At the GGA-PBEsol level, Pd2AuAl in P4/mmm, tetragonal shows an elastic constant C13 of 163.3 GPa, an elastic constant C33 of 212.6 GPa, an elastic constant C44 of 81.93 GPa, a Poisson's ratio (Hill average) of 0.365, a longitudinal speed of sound in a polycrystal of 4.519 km/s and a transverse speed of sound in a polycrystal of 2.080 km/s.
According to GGA-PBEsol, YZrNO2 in I212121, orthorhombic has a hole mass (harmonic mean over directions) of 1.026 m_e.
According to MACE-MPA-0 (machine-learned potential), Ag12Al5Sn in P-62m has a bulk modulus of 83 GPa.
According to HSE, Rb2HfClBr5 in I4mm has a calculated smallest direct gap of 4.429 eV.
According to r²SCAN+D3(BJ), CSe2 in P42/mnm has a density of 3.065 g/cm³, a mean distance to the nearest neighbour of 1.690 Å, a lattice constant a of 5.600 Å, a lattice constant c of 5.873 Å and a mean distance from the Se site to its first shell of neighbours of 1.690 Å.
According to HSE06+D3(BJ), C2H9N11O8 in C2/c (at 1.5 GPa) has an electron effective mass of 4.68 electron masses.
According to GGA-PBEsol, CuAgAsO3 in Pc has a shear modulus (Hill average) of 23.84 GPa, a Young's modulus (Hill average) of 64.89 GPa, a Poisson's ratio (Hill average) of 0.361, a longitudinal speed of sound in a polycrystal of 4.077 km/s and a transverse speed of sound in a polycrystal of 1.902 km/s.
According to SCAN, ReW3Se7Te in P3m1 has a density of states within about 0.4 eV of the Fermi level of 0.186 states/eV per atom.